Calculated properties

compound, symmetry, case, method, remark, result
sinoite (disilicon dinitride oxide), -, "Bi replacing Si, net magnetization 0 μB (q = -1), 1 μB (q = -2)", HISS, it has rearranged away from the named sites; one charge is never the lowest (negative U); such values missed their lab check, "E_abs for electron photoemission to the conduction band from q = -2 (vertical) 2.14 eV; Eem^vert (h⁺ capture, initial q = -2) 5.29 eV"
hexagonal lanthana, #164, "Cr replacing La, μ_tot(q = -1) = 4 μB, μ_tot(q = -2) = 5 μB, q = -1 in a metastable atomic configuration", HISS, one charge is never the lowest (negative U); the spin is unsure; such values missed their lab check, E_abs for electron photoemission to the conduction band from q = -2 (vertical) 2.46 eV
monoclinic HfO2, P21/c, "In on Hf's site next to Lu on Hf's site, net spin 1 μB at charge -1 and 0 μB at charge -2, in a metastable form at charge -1", HISS, one charge is never the lowest (negative U); the pair isn't bound at some charges; the host also self-traps holes; such values missed their lab check, Franck-Condon photoionization energy for hole release from charge -1 2.69 eV